Task: estimate the r2SCAN on r2SCAN+rVV10 geometries result for a surface F atom (bonded to 2 Al; 0.1 Å above the adsorbate-free surface's top heavy atom) beside intact adsorbed TaCl5 on amorphous Al2O3 with 7.2 F per nm² (coverage 0.90 per nm²) (remark: one small patch, and a learned potential made the glass; the surface is metastable, as it has a lower form; a bond of the surface opens).
Answer: ground-state Bader charge of F -0.87 e and Bader charge on F in the core-hole state, including the charge of the hole -0.03 e